According to DD-PBE0 on HSE06 geometries, an yttrium dopant on a hafnium site in monoclinic HfO2 (space group P2_1/c) (charge 0, spin 1/2, about C1 symmetry, nucleus: Hf with 7 O at 2.05 to 2.25 Å, 3.52 Å from the atom with the most spin) (remark: a lower, rearranged state exists; the isotropic part lacks core polarization) has a Hf-177 isotropic HFCC of -2.52 MHz and an axial part (A∥ − A_iso)/2 of the ¹⁷⁷Hf hyperfine tensor of -0.05 MHz.